Calculated properties

formula, symmetry, system, theory, remark, result, expt.
TaNiAl2, I4/mmm, 1.5 GPa, PBEsol, -, electronic DOS in a window of about ±0.2 eV centered on the Fermi energy 0.801 states/eV per atom; average electron speed at the Fermi level 2.709 10⁵ m/s, -
Ge3Si3N8, C2, -1.2% biaxial strain in the (010) plane, PET-OMat-S (machine-learned potential), -, atomic volume 11 Å^3/atom, -
SrHfO3, P4/mbm, "(110) biaxial strain, ε = -3%", PBEsol, -, average in-plane stress (tensile positive) -13.66 GPa, -
VWS2Se2, -, two-dimensional structure, MS2, doubtful: it includes the strain energy of another functional's geometry, E_form -0.7 eV/atom, -
InN, P63/mmc, -, MACE-MPA-0 (machine-learned potential), -, VRH shear modulus G 45.88 GPa; Young's modulus (Voigt–Reuss–Hill average) 126.2 GPa; energy relative to wurtzite 376.6 meV/atom; ν_VRH 0.375, -
CaTi2GeO6, Fm-3m, 6 GPa, optB88-vdW, doubtful, directionally averaged hole effective mass (harmonic mean) 1.251 m_0, -
CuAu-I GaAlAs2, -, under uniaxial strain of -1% in the [001] direction, LDA, doubtful, static dielectric constant κ 13, -
Ni4GeSi3, R3, -, PET-OMat-S (machine-learned potential), -, atomic volume 12 Å^3/atom, -
Rb2SnCl6, P4/mnc, -, LDA, -, electron effective mass 0.60 m_0, -
Ga2B2N3P, P3m1, -, r2SCAN+D3(BJ), -, electronic DOS in a window of about ±0.2 eV centered on the Fermi energy 0.238 states/eV per atom, -
Ca2AuAs, Fm-3m, "(110) biaxial strain, ε = -3%", HSE06, -, calculated minimum direct band gap 0.353 eV, -
Ge3Si, C2/m, "(100) biaxial strain, ε = -0.8%", PBEsol, -, E_strained − E_unstrained 1.670 meV/atom; average in-plane stress (tensile positive) -1.488 GPa, -
LiSbS2, C2/c, -, PBEsol, -, E_form -0.7 eV/atom, -
YNiAl, P-62m, -, PBEsol, -, electronic DOS in a window of about ±0.2 eV centered on the Fermi energy 0.791 states/eV per atom, -
Mn2SiTeO7, Cm, "(001) biaxial strain, ε = -2.4%", PBEsol, -, magnetic moment per atom 0.7 μB per atom, -
Cd2SSe, R-3m, -, WC, -, atomic volume 21 Å^3/atom, -
SiGeO4, F-43m, -, GW (G0W0 from PBE), -, calculated band gap 7.3 eV, -
TiMoCoAu, P4mm, -1.6% biaxial strain in the (001) plane, PBE, -, a 3.116 Å; unit-cell parameter c 6.119 Å; density 11.17 g cm⁻³; avg. NN distance r_NN 2.614 Å; shortest bond length from Au to its first coordination sphere 2.735 Å; maximum first-shell Au–neighbour separation r_max 3.269 Å, -
CaZnO2, P3m1, "(0001) biaxial strain, ε = +1%", PBE0@PBE, -, calculated band gap 4.7 eV, -
HfW4C5, P-6m2, -, MACE-MPA-0 (machine-learned potential), -, softest optical mode frequency at q = 0 (negative if unstable) 69.12 cm⁻¹, -
Cu4GaVO8, I-4m2, -, PBEsol, -, E_form -1.2 eV/atom, -
bcc Fe, -, -, LDA, -, magnetic moment per atom 2.1 μB per atom, "saturation moment per atom 2.2 μB (bcc, 0 K)"
PtRh4Al5, P4/m, -, BLYP, doubtful: it includes the strain energy of another functional's geometry, E_form -1.0 eV/atom, -
Fe3Si, Pm-3m, -, r²SCAN, -, softest optical mode frequency at q = 0 (negative if unstable) 228.3 cm⁻¹, -
SnZnO2, P4mm, 1.5 GPa, PBE+D3+U, -, electron effective mass 0.47 m_0, -
InAlP2, R3m, under uniaxial strain of -1.2% in the [11-20] direction, GFN1-xTB (tight binding), -, atomic volume 24 Å^3/atom, -
MgSnO2, P21/m, +1% axial strain along [010] at fixed cross-section, LAK, -, calculated band gap 2.5 eV, -
Ga4AlBi5, I-4, -, PET-MAD-S 1.6 (machine-learned potential), -, E_form 0.0 eV/atom, -
MoGeC2, P3m1, under uniaxial strain of +4.5% in the [0001] direction, PBEsol, -, mean ε_trans -1.175 %, -
VW2N3, R32, "(0001) biaxial strain, ε = +2.4%", LDA, -, atomic volume 10 Å^3/atom, -
ScBN2, P3m1, -, PBE, -, softest optical mode frequency at q = 0 (negative if unstable) -108.2 cm⁻¹; one-third of the trace of the high-frequency dielectric tensor 7.157; long-wavelength refractive index n_∞ averaged over polarisation directions 2.675; birefringence Δn (n_e − n_o) -0.052, -
In5GaAs6, P3m1, -, LDA, -, atomic volume 27 Å^3/atom, -